Computed values

interstitial O at the WSi2(110)/TaN(0001) coincidence interface (tetragonal WSi2, Ta-terminated WC-type TaN), lowest-energy site, one solute atom per 0.71 nm², 4:9 surface unit cell match, twist angle 0.2°, TaN strain 3.1% and 2.3%
functional: DFT-r2SCAN
remark: an idealized interface, with no sites tried inside the TaN
closest O-Ta separation at the solute atom: 2.03 Å
closest O-W separation at the solute atom: 2.13 Å
closest O-Si separation at the solute atom: 2.48 Å
closest O-N separation at the solute atom: 2.71 Å
Bader charge on the O solute atom: -1.30 e
site volume of the O solute from Voronoi tessellation: 10.6 Å³